Simulation summary

r²SCAN run on Ga(SO4)F (space group P-1) finished: Pugh ratio (K/G) = 1.72, compressional wave velocity = 5.62 km/s, transverse sound velocity = 3.21 km/s, mean sound velocity vm = 3.57 km/s, θD = 472 K, κ_min = 1.3 W/(m K)
r²SCAN run on CaCuTi(PO4)3 (space group R3c) finished: mean Bader basin volume V_Bader of Ca = 13.1 Å3, mean Bader basin volume V_Bader of Cu = 7.5 Å3, mean Bader basin volume V_Bader of Ti = 6.8 Å3, mean Bader basin volume V_Bader of P = 2.8 Å3, mean Bader basin volume V_Bader of O = 15.7 Å3
r²SCAN run on hollandite-type BaRu6O12 finished: density of states at the Fermi level = 0.30 per eV per atom
r²SCAN run on Sr2MgPt4Zn3 (space group P-4m2) finished: reflectivity (450 nm) = 51 %, reflectivity (550 nm) = 61 %, reflectivity (633 nm) = 62 %, reflectivity (650 nm) = 61 %
r²SCAN run on YScO2 (space group R-3m) finished: cell volume per atom = 16.7 Å3/atom
r2SCAN+rVV10 run on Cs2SeBr4Cl2 (space group I4/mmm) finished: mean Bader basin volume V_Bader of Cs = 36.2 Å3, mean Bader basin volume V_Bader of Se = 15.0 Å3, mean Bader basin volume V_Bader of Br = 35.6 Å3, mean Bader basin volume V_Bader of Cl = 31.3 Å3
r²SCAN run on SrGaSn (space group P-6m2) finished: lightness (L*) = 73, CIE 1976 a* coordinate = -11, colour coordinate b* = 3, chroma in the CIE L*a*b* colour space = 12
r2SCAN+U run on Ba3CoSb2O9 (space group P-3m1) finished: magnitude of the spin contribution to the cobalt magnetic moment in the presence of SOC = 2.63 μ_B
r2SCAN+rVV10 run on SrSnBi (space group Cm) finished: volume-normalised absorption cross-section of a small spherical particle in water over 400–700 nm = 12 μm²/μm³, volume-normalised absorption cross-section of a small spherical particle in water over 700–1350 nm = 3.8 μm²/μm³
r2SCAN shifted to the HSE06 gap run on Sc2WO6 (space group P321) finished: long-wavelength refractive index = 2.17, electronic dielectric constant = 4.72, refractive index n (λ = 589 nm) = 2.24, optical birefringence (λ → ∞) = 0.040, Δn(589 nm) = 0.039, Abbe coefficient = 25
r²SCAN run on Ca2Al3O5(OH)3 (space group Cmce) finished: shear elastic modulus = 46.1 GPa, Young's modulus E = 119 GPa, Poisson's ratio = 0.29, ρ = 2.76 g/cm^3, bulk modulus (K) = 93.2 GPa, universal anisotropy factor AU = 0.12 [experiment: density = 2.74 g/cm³ (single crystal, X-ray density, X-ray diffraction)]
r²SCAN run on LaPt3Ge (space group Cmcm) finished: ε2^inter(0.5 eV) = 53, ε2^inter(0.75 eV) = 42, ε2^inter(1 eV) = 33, ε2^inter(1.25 eV) = 34, ε2^inter(1.5 eV) = 23, ε2^inter(2 eV) = 17
r2SCAN+rVV10 run on Cu2CrTe4 (space group I-42m) finished: mean Bader basin volume V_Bader of Cu = 15.3 Å3, mean Bader basin volume V_Bader of Cr = 12.6 Å3, mean Bader basin volume V_Bader of Te = 35.3 Å3
HSE06 run on BaPdP2O7 (space group Pnma) finished: calculated band gap Eg = 2.73 eV
r2SCAN+rVV10 run on Sn5Te4Se (space group I4/mmm) finished: shortest Sn–Se distance = 2.99 Å, shortest Sn–Te distance = 3.12 Å
r²SCAN run on Mn9Co7 (space group Pm-3m) finished: lightness (L*) = 76, CIE 1976 a* coordinate = 0.00, colour coordinate b* = -3, chroma in the CIE L*a*b* colour space = 3
r2SCAN+rVV10 run on C36H26N8 (space group P-1) finished: average Bader charge of C = 0.23 e, average Bader charge of H = 0.07 e, average Bader charge of N = -1.28 e
r2SCAN+rVV10 run on IrVTe4 (space group Pmn21) finished: D(EF) with spin-orbit interaction = 0.34 per eV per atom
r²SCAN run on Y3CmV4O16 (space group C222) finished: valence-band effective DOS at 300 K = 8.9e+20 cm⁻³, energy separation to the next valence band of the same spin = 0.00 eV, absolute VBM↑–VBM↓ separation = 0.80 eV
r2SCAN+rVV10 run on Bi3As (space group Pmm2) finished: unscreened Drude plasma frequency ħω_p = 2.05 eV, lowest of the three principal unscreened plasma energies = 1.08 eV, lowest-energy plasmon = 14.24 eV, −ε′/ε″ (633 nm) = 0.18, solar absorptance of an opaque sample = 29 %, light transmittance τv of a 10 nm layer = 11 %
r2SCAN with spin–orbit coupling run on Ca2PbCl6 (space group P-31m) finished: valence-band spin splitting = 0.00 meV, valence-band spin-splitting coefficient α = 0.00 eV Å, conduction-electron spin splitting = 0.00 meV, conduction-band spin-splitting coefficient α = 0.00 eV Å
r2SCAN+rVV10 run on Sr2Sn3Bi3 (space group P-62m) finished: electric field gradient Vzz at Bi = -27.2 ×10²¹ V/m², Bi quadrupolar asymmetry parameter ηQ = 0.31, absolute value of the nuclear quadrupole coupling constant of bismuth = 277 MHz, position of the highest-frequency peak in the bismuth NQR spectrum = 45.8 MHz
r2SCAN+U run on MnHPO3 (space group P21/c) finished: K0 = 60 GPa
HSE06 run on ZnSO4 (space group I-4) finished: calculated minimum vertical gap between the valence and conduction bands = 7.23 eV, calculated E_gap with SO coupling = 6.69 eV
r2SCAN+rVV10 run on KCu2TcBr8 (space group P-1) finished: energy separation to the next valence band of the same spin = 0.09 eV
r²SCAN run on La2Ag3Sn2 (space group C2/m) finished: elastic tensor component C11 = 111 GPa, elastic tensor component C12 = 48.6 GPa, elastic tensor component C13 = 38.6 GPa, elastic tensor component C22 = 110 GPa, elastic tensor component C23 = 50.0 GPa, elastic tensor component C33 = 111 GPa
r²SCAN run on MnPd3Al2 (space group P4/mmm) finished: bandwidth of hyperbolic dispersion = 0.02 eV, mean imaginary dielectric constant ε₂ due to interband transitions at wavelengths of 800 to 2500 nm = 41
r2SCAN+rVV10 run on Y2S3 (space group C2/c) finished: E_f = -2.38 eV per atom [experiment: Y2S3 (P21/m): formation enthalpy = -1180 kJ/mol (298 K)]
r²SCAN run on Sr2Ir12Si7 (space group P-6) finished: number of electrons in occupied 5d states per Ir atom = 8.1, DOS-weighted average of E − EF over occupied Ir 5d states = -3.29 eV, number of electrons in occupied 3p states per Si atom = 2.8, DOS-weighted average of E − EF over occupied Si 3p states = -4.74 eV
r²SCAN run on Sc6Ge2Te3S (space group C2/m) finished: D(EF) with spin-orbit interaction = 0.38 per eV per atom
r2SCAN+rVV10 run on CaPt4Bi12 (space group Im-3) finished: D(EF) with spin-orbit interaction = 0.51 per eV per atom
r²SCAN run on Sc4Pd3Ga16 (space group P4/mmm) finished: ε2^inter(3 eV) = 18, ε2^inter(5 eV) = 8.8